Computed values

rVV10 run on TeSe2 (#5), -0.8% uniaxial strain along [010] (remark: doubtful: it relaxed to a cell whose proportions differ from the given one's by over 8%) finished: energy relative to the unstrained cell = 0.116 meV/atom, uniaxial stress, positive in tension = -0.181 GPa
PET-OMAD-S (machine-learned potential) run on gallium aluminum phosphide (GaAlP2) (#166), +1% biaxial strain in the (0001) plane finished: energy relative to the unstrained cell = 2.085 meV/atom, mean in-plane stress, positive in tension = 1.597 GPa
MACE-MPA-0 (machine-learned potential) run on strontium calcium oxide (SrCaO2) (#141), -3% uniaxial strain along [110] finished: energy relative to the unstrained cell = 7.312 meV/atom, uniaxial stress, positive in tension = -5.063 GPa
r²SCAN run on calcium titanium fluoride (CaTiF6) (#225), +2% uniaxial strain along [110] finished: energy relative to the unstrained cell = 0.752 meV/atom, uniaxial stress, positive in tension = 0.706 GPa